Relaxed structures from a DFT study of In on B's site at the B core of the 30° Shockley partial in BP (F-43m)

They can include metastable forms and reference structures, such as a clean host or a free molecule. Learned potentials proposed many of the starting structures, and made any amorphous part.

The defect in the perfect supercell (B287InP288, charge +2), relaxed in r2SCAN:
576
Lattice="16.6672 -15.714 0 16.6672 15.714 0 0 0 12.8304" pbc="T T T"
P 16.668 -13.747 0
B 18.518 -13.098 0.001
P 12.963 -11.123 0
P 18.514 -11.133 0.001
B 14.814 -10.474 0.001
B 20.363 -10.485 0.002
P 9.259 -8.507 -0.001
P 14.812 -8.509 0
P 20.358 -8.518 0.003
B 11.11 -7.857 0
B 16.662 -7.859 0.001
B 22.206 -7.868 0.006
P 11.11 -5.891 -0.001
P 16.658 -5.893 0
P 22.158 -5.892 0.034
B 7.41 -5.239 0
B 12.96 -5.24 0
B 18.506 -5.24 0.003
B 23.985 -5.244 0.043
P 7.41 -3.273 -0.001
P 12.962 -3.275 -0.001
P 18.513 -3.274 0
P 24.061 -3.266 -0.001
P 29.638 -3.267 0.006
B 3.707 -2.621 0
B 9.26 -2.622 0
B 14.813 -2.623 0
B 20.363 -2.619 0.002
B 25.901 -2.546 0.038
P 3.705 -0.656 -0.001
P 9.261 -0.657 -0.001
P 14.816 -0.659 -0.001
P 20.367 -0.653 0
P 25.907 -0.597 0.028
P 31.489 -0.646 0
B 0.005 0.001 0.002
B 5.557 -0.005 0.001
B 11.112 -0.006 0
B 16.666 -0.004 0.001
B 22.217 0.003 0.001
B 27.781 0.015 0.005
P 5.554 1.959 0
P 11.113 1.96 0
P 16.669 1.961 -0.001
P 22.22 1.97 -0.001
P 27.779 1.98 0.001
B 7.407 2.609 0.002
B 12.967 2.607 0.001
B 18.519 2.617 0
B 24.07 2.628 0.002
B 29.633 2.627 0.001
P 7.403 4.573 0.001
P 12.97 4.571 0.003
P 18.522 4.582 -0.001
P 24.073 4.592 -0.001
B 9.258 5.226 0.004
B 14.82 5.229 0.002
B 20.372 5.237 0
B 25.925 5.241 0
P 9.256 7.193 0.007
P 14.825 7.196 0.002
P 20.375 7.203 -0.001
B 11.143 7.778 0.05
B 16.675 7.853 0.001
B 22.224 7.858 0
P 16.682 9.819 0.002
B 13.046 10.469 0.048
B 18.529 10.474 0
P 18.524 12.44 -0.001
B 14.823 13.097 0.002
P 11.286 9.699 0.281
B 15.741 -13.095 1.605
P 15.738 -11.13 1.604
P 21.294 -11.134 1.604
B 12.036 -10.473 1.605
B 17.588 -10.479 1.605
P 12.035 -8.508 1.603
P 17.585 -8.514 1.605
P 23.142 -8.517 1.606
B 8.333 -7.856 1.604
B 13.886 -7.857 1.604
B 19.433 -7.861 1.608
P 8.336 -5.891 1.602
P 13.885 -5.892 1.603
P 19.415 -5.894 1.615
P 24.994 -5.9 1.607
B 10.185 -5.24 1.603
B 15.734 -5.241 1.605
B 21.251 -5.24 1.625
P 4.634 -3.273 1.603
P 10.186 -3.274 1.603
P 15.738 -3.275 1.603
P 21.284 -3.272 1.607
P 26.857 -3.267 1.606
B 6.484 -2.622 1.604
B 12.036 -2.623 1.604
B 17.588 -2.622 1.605
B 23.139 -2.616 1.607
B 28.709 -2.615 1.608
P 0.931 -0.653 1.604
P 6.483 -0.657 1.603
P 12.038 -0.658 1.603
P 17.591 -0.656 1.603
P 23.142 -0.645 1.606
P 28.706 -0.647 1.605
B 2.781 -0.002 1.605
B 8.334 -0.006 1.605
B 13.89 -0.008 1.604
B 19.441 -0.001 1.605
B 24.985 0.035 1.623
B 30.559 0.003 1.605
P 2.778 1.964 1.604
P 8.334 1.958 1.605
P 13.893 1.956 1.604
P 19.445 1.965 1.603
P 24.993 1.99 1.612
P 30.557 1.969 1.604
B 4.629 2.614 1.605
B 10.186 2.608 1.606
B 15.743 2.612 1.605
B 21.294 2.62 1.604
B 26.849 2.628 1.607
P 10.189 4.571 1.608
P 15.747 4.578 1.604
P 21.297 4.586 1.603
P 26.851 4.592 1.604
B 6.479 5.231 1.606
B 12.053 5.194 1.626
B 17.597 5.234 1.605
B 23.147 5.242 1.604
P 12.061 7.141 1.633
P 17.601 7.2 1.604
P 23.15 7.207 1.602
B 8.329 7.848 1.609
B 13.905 7.844 1.612
B 19.45 7.855 1.604
P 13.955 9.82 1.632
P 19.455 9.821 1.603
B 15.786 10.473 1.624
B 21.303 10.475 1.603
P 15.753 12.441 1.607
B 17.601 13.095 1.605
B 26.857 -5.245 1.679
P 16.668 -13.749 3.207
B 18.519 -13.097 3.208
P 12.961 -11.127 3.207
P 18.516 -11.132 3.207
B 14.812 -10.476 3.208
B 20.368 -10.48 3.209
P 9.259 -8.507 3.207
P 14.81 -8.511 3.208
P 20.365 -8.514 3.208
B 11.109 -7.856 3.208
B 16.66 -7.859 3.209
B 22.216 -7.861 3.21
P 11.109 -5.891 3.206
P 16.653 -5.894 3.211
P 22.21 -5.894 3.209
B 7.411 -5.239 3.207
B 12.958 -5.24 3.207
B 18.498 -5.24 3.215
B 24.066 -5.241 3.209
P 7.41 -3.274 3.206
P 12.962 -3.275 3.207
P 18.511 -3.274 3.209
P 24.072 -3.272 3.206
P 29.637 -3.272 3.209
B 3.71 -2.62 3.208
B 9.261 -2.623 3.208
B 14.812 -2.624 3.208
B 20.362 -2.618 3.211
B 25.923 -2.614 3.208
P 3.708 -0.654 3.207
P 9.261 -0.658 3.207
P 14.816 -0.66 3.206
P 20.366 -0.652 3.208
P 31.486 -0.652 3.207
P 25.923 -0.643 3.208
B 0.003 0 3.208
B 5.558 -0.003 3.208
B 11.112 -0.008 3.209
B 16.666 -0.005 3.208
B 22.216 0.003 3.21
B 27.777 0.005 3.209
P 5.557 1.962 3.208
P 11.115 1.956 3.209
P 16.669 1.96 3.207
P 22.22 1.97 3.208
P 27.777 1.971 3.207
B 7.408 2.613 3.209
B 12.97 2.597 3.215
B 18.519 2.616 3.208
B 24.068 2.633 3.213
B 29.629 2.621 3.208
P 7.407 4.579 3.208
P 12.976 4.556 3.218
P 18.523 4.582 3.206
P 24.072 4.595 3.209
B 9.26 5.229 3.21
B 14.823 5.226 3.212
B 20.372 5.237 3.207
B 25.924 5.242 3.209
P 9.26 7.195 3.21
P 14.829 7.193 3.212
P 20.376 7.203 3.206
B 11.115 7.843 3.215
B 16.68 7.852 3.212
B 22.225 7.859 3.207
P 11.113 9.82 3.247
P 16.698 9.819 3.217
P 22.23 9.824 3.205
B 12.975 10.475 3.213
B 18.54 10.474 3.214
P 18.528 12.441 3.208
B 14.822 13.095 3.209
B 15.74 -13.095 4.811
P 15.739 -11.13 4.81
P 21.295 -11.133 4.811
B 12.034 -10.475 4.811
B 17.59 -10.478 4.812
P 12.034 -8.509 4.81
P 17.587 -8.513 4.811
P 23.145 -8.514 4.811
B 8.333 -7.855 4.811
B 13.884 -7.858 4.812
B 19.438 -7.86 4.812
P 8.335 -5.89 4.81
P 13.881 -5.892 4.811
P 19.434 -5.894 4.811
P 24.998 -5.895 4.811
B 10.185 -5.239 4.812
B 15.727 -5.241 4.812
B 21.287 -5.24 4.812
B 26.852 -5.24 4.812
P 4.636 -3.273 4.81
P 10.186 -3.275 4.811
P 15.736 -3.275 4.811
P 21.292 -3.273 4.81
P 26.853 -3.27 4.809
B 6.486 -2.621 4.812
B 12.036 -2.624 4.812
B 17.586 -2.62 4.812
B 23.144 -2.619 4.811
B 28.706 -2.617 4.811
P 0.93 -0.654 4.81
P 6.485 -0.656 4.811
P 12.039 -0.66 4.811
P 17.59 -0.655 4.811
P 23.145 -0.651 4.81
P 28.705 -0.65 4.81
B 2.781 -0.001 4.812
B 8.335 -0.005 4.812
B 13.892 -0.014 4.813
B 19.439 0 4.812
B 24.996 0.006 4.811
B 30.557 0.001 4.811
P 13.897 1.947 4.812
P 2.779 1.964 4.811
P 8.335 1.96 4.811
P 19.444 1.965 4.811
P 24.997 1.975 4.81
P 30.556 1.967 4.81
B 4.63 2.616 4.812
B 10.187 2.611 4.812
B 15.745 2.609 4.812
B 21.293 2.622 4.811
B 26.85 2.623 4.811
P 10.188 4.576 4.811
P 15.751 4.575 4.811
P 21.297 4.587 4.81
P 26.851 4.589 4.81
B 6.48 5.233 4.812
B 12.043 5.221 4.813
B 17.6 5.232 4.812
B 23.145 5.247 4.811
P 12.045 7.189 4.811
P 17.605 7.197 4.811
P 23.149 7.209 4.81
B 8.331 7.852 4.812
B 13.897 7.85 4.813
B 19.454 7.855 4.812
P 13.905 9.819 4.81
P 19.466 9.821 4.81
B 15.758 10.474 4.811
B 21.31 10.475 4.811
P 15.75 12.441 4.81
B 17.6 13.094 4.811
P 16.668 -13.748 6.414
B 18.519 -13.097 6.415
P 12.961 -11.127 6.413
P 18.517 -11.131 6.414
B 14.812 -10.476 6.415
B 20.368 -10.479 6.415
P 9.259 -8.507 6.414
P 14.81 -8.511 6.413
P 20.365 -8.514 6.414
B 11.109 -7.856 6.415
B 16.66 -7.859 6.414
B 22.216 -7.861 6.415
P 11.109 -5.891 6.415
P 16.654 -5.893 6.411
P 22.21 -5.894 6.413
B 7.411 -5.239 6.416
B 12.958 -5.24 6.416
B 18.499 -5.24 6.409
B 24.067 -5.24 6.415
P 7.41 -3.273 6.415
P 12.962 -3.275 6.415
P 18.511 -3.274 6.413
P 24.072 -3.272 6.415
P 29.637 -3.271 6.411
B 3.71 -2.619 6.415
B 9.261 -2.623 6.416
B 14.813 -2.624 6.417
B 20.363 -2.618 6.413
B 25.924 -2.613 6.413
P 3.708 -0.654 6.414
P 9.261 -0.658 6.414
P 14.816 -0.661 6.416
P 20.366 -0.652 6.412
P 31.486 -0.652 6.413
P 25.923 -0.642 6.411
B 0.003 0 6.415
B 5.558 -0.003 6.415
B 11.112 -0.007 6.415
B 16.666 -0.005 6.416
B 22.216 0.003 6.412
B 27.777 0.005 6.413
P 5.557 1.962 6.414
P 11.115 1.957 6.414
P 16.67 1.96 6.415
P 22.22 1.97 6.412
P 27.777 1.971 6.413
B 7.408 2.613 6.415
B 12.97 2.599 6.412
B 18.519 2.616 6.416
B 24.067 2.635 6.409
B 29.629 2.621 6.414
P 7.407 4.579 6.414
P 12.976 4.559 6.406
P 18.523 4.582 6.415
P 24.071 4.596 6.41
B 9.26 5.229 6.415
B 14.823 5.226 6.413
B 20.372 5.238 6.416
B 25.924 5.243 6.414
P 9.26 7.196 6.412
P 14.829 7.193 6.41
P 20.377 7.203 6.415
B 11.114 7.844 6.411
B 16.68 7.852 6.413
B 22.225 7.859 6.416
P 11.114 9.821 6.373
P 16.699 9.819 6.403
P 22.23 9.824 6.415
B 12.976 10.475 6.409
B 18.54 10.475 6.409
P 18.528 12.441 6.413
B 14.822 13.095 6.414
B 26.858 -5.244 7.946
B 15.741 -13.095 8.018
P 15.739 -11.129 8.017
P 21.294 -11.134 8.018
B 12.036 -10.472 8.018
B 17.589 -10.479 8.018
P 12.036 -8.508 8.017
P 17.585 -8.513 8.017
P 23.142 -8.517 8.016
B 8.333 -7.856 8.019
B 13.886 -7.857 8.019
B 19.434 -7.861 8.016
P 8.336 -5.891 8.019
P 13.885 -5.892 8.018
P 19.416 -5.894 8.007
P 24.995 -5.899 8.015
B 10.185 -5.239 8.02
B 15.734 -5.241 8.019
B 21.252 -5.24 7.999
P 4.634 -3.273 8.018
P 10.186 -3.274 8.018
P 15.738 -3.276 8.018
P 21.285 -3.272 8.014
P 26.857 -3.264 8.012
B 6.484 -2.622 8.019
B 12.036 -2.623 8.02
B 17.588 -2.621 8.019
B 23.14 -2.615 8.016
B 28.709 -2.614 8.014
P 0.932 -0.652 8.017
P 6.484 -0.656 8.018
P 12.039 -0.657 8.019
P 17.592 -0.656 8.018
P 23.142 -0.644 8.014
P 28.707 -0.646 8.015
B 2.782 -0.001 8.018
B 8.335 -0.006 8.019
B 13.89 -0.008 8.02
B 19.442 -0.001 8.019
B 24.985 0.039 7.998
B 30.559 0.003 8.018
P 2.779 1.964 8.017
P 8.334 1.959 8.018
P 13.893 1.956 8.018
P 19.445 1.965 8.018
P 24.992 1.992 8.006
P 30.557 1.969 8.017
B 4.63 2.615 8.019
B 10.186 2.608 8.019
B 15.743 2.613 8.02
B 21.295 2.62 8.018
B 26.849 2.629 8.015
P 10.189 4.572 8.015
P 15.747 4.578 8.018
P 21.298 4.586 8.018
P 26.851 4.593 8.016
B 6.479 5.231 8.018
B 12.052 5.197 8.003
B 17.597 5.234 8.02
B 23.147 5.242 8.018
P 12.06 7.147 7.991
P 17.601 7.2 8.018
P 23.15 7.207 8.018
B 8.328 7.849 8.015
B 13.905 7.845 8.013
B 19.451 7.856 8.019
P 13.957 9.821 7.987
P 19.455 9.821 8.017
B 15.786 10.474 7.999
B 21.303 10.475 8.019
P 15.754 12.442 8.013
B 17.602 13.096 8.017
P 11.287 9.703 9.339
P 16.669 -13.746 9.621
B 18.519 -13.098 9.622
P 12.963 -11.123 9.62
P 18.514 -11.132 9.621
B 14.814 -10.474 9.622
B 20.364 -10.484 9.622
P 9.259 -8.507 9.622
P 14.812 -8.509 9.621
P 20.358 -8.517 9.619
B 11.11 -7.857 9.623
B 16.662 -7.858 9.623
B 22.207 -7.868 9.618
P 11.111 -5.891 9.622
P 16.658 -5.893 9.622
P 22.159 -5.892 9.588
B 7.41 -5.239 9.623
B 12.96 -5.24 9.623
B 18.506 -5.24 9.621
B 23.987 -5.243 9.582
P 7.41 -3.273 9.622
P 12.962 -3.274 9.622
P 18.513 -3.274 9.621
P 24.062 -3.265 9.621
P 29.639 -3.266 9.613
B 3.707 -2.621 9.623
B 9.26 -2.622 9.623
B 14.813 -2.623 9.623
B 20.363 -2.619 9.622
B 25.9 -2.54 9.582
P 3.706 -0.656 9.622
P 9.261 -0.656 9.622
P 14.816 -0.658 9.623
P 20.367 -0.653 9.621
P 25.905 -0.593 9.587
P 31.49 -0.646 9.62
B 0.006 0.001 9.621
B 5.557 -0.005 9.623
B 11.112 -0.006 9.624
B 16.666 -0.004 9.623
B 22.218 0.004 9.621
B 27.78 0.017 9.617
P 5.554 1.96 9.622
P 11.114 1.96 9.623
P 16.669 1.961 9.623
P 22.22 1.97 9.621
P 27.779 1.981 9.618
B 7.407 2.61 9.622
B 12.967 2.607 9.624
B 18.519 2.617 9.623
B 24.07 2.628 9.62
B 29.633 2.627 9.621
P 7.402 4.574 9.621
P 12.97 4.571 9.62
P 18.522 4.582 9.622
P 24.073 4.592 9.621
B 9.258 5.227 9.622
B 14.82 5.23 9.623
B 20.372 5.237 9.623
B 25.925 5.241 9.622
P 9.255 7.194 9.616
P 14.825 7.196 9.62
P 20.375 7.203 9.622
B 11.14 7.783 9.582
B 16.675 7.853 9.623
B 22.224 7.858 9.623
P 16.682 9.819 9.619
P 22.227 9.823 9.622
B 13.046 10.469 9.575
B 18.529 10.474 9.623
P 18.524 12.44 9.622
B 14.824 13.097 9.62
B 15.749 -13.084 11.226
P 21.279 -11.152 11.226
P 15.743 -11.122 11.226
B 12.036 -10.474 11.226
B 17.592 -10.475 11.227
P 23.109 -8.567 11.227
P 12.036 -8.508 11.225
P 17.588 -8.51 11.226
B 8.333 -7.856 11.227
B 13.886 -7.858 11.227
B 19.438 -7.86 11.227
P 24.657 -6.011 11.226
P 8.335 -5.891 11.226
P 13.885 -5.892 11.226
P 19.429 -5.893 11.226
B 10.185 -5.24 11.227
B 15.734 -5.241 11.227
B 21.275 -5.239 11.227
In 26.846 -5.239 11.228
P 4.633 -3.273 11.226
P 10.186 -3.274 11.226
P 15.738 -3.275 11.226
P 21.286 -3.272 11.226
P 26.852 -2.911 11.222
B 6.484 -2.622 11.227
B 12.037 -2.623 11.227
B 17.588 -2.622 11.227
B 23.137 -2.614 11.226
B 28.752 -2.545 11.226
P 0.927 -0.656 11.226
P 6.483 -0.656 11.226
P 12.039 -0.657 11.226
P 17.592 -0.656 11.226
P 23.143 -0.646 11.225
P 28.743 -0.597 11.225
B 2.777 -0.006 11.227
B 8.335 -0.005 11.227
B 13.89 -0.007 11.227
B 19.442 -0.001 11.227
B 24.991 0.016 11.225
B 30.582 0.035 11.226
P 2.773 1.957 11.226
P 8.334 1.961 11.226
P 13.893 1.957 11.226
P 19.445 1.965 11.226
P 24.996 1.981 11.225
P 30.569 1.989 11.225
B 4.621 2.603 11.227
B 10.187 2.613 11.228
B 15.743 2.613 11.227
B 21.295 2.62 11.227
B 26.851 2.625 11.226
P 10.187 4.58 11.227
P 15.746 4.578 11.226
P 21.297 4.586 11.225
P 26.851 4.591 11.225
B 6.455 5.198 11.228
B 12.043 5.225 11.228
B 17.596 5.234 11.227
B 23.147 5.242 11.226
P 12.051 7.191 11.228
P 17.6 7.201 11.226
P 23.15 7.207 11.225
B 8.276 7.782 11.228
B 13.9 7.847 11.228
B 19.45 7.855 11.227
P 13.906 9.813 11.225
P 19.454 9.822 11.225
B 15.753 10.472 11.226
B 21.302 10.475 11.227
P 15.745 12.44 11.225
B 17.596 13.092 11.227
P 22.227 9.823 12.829
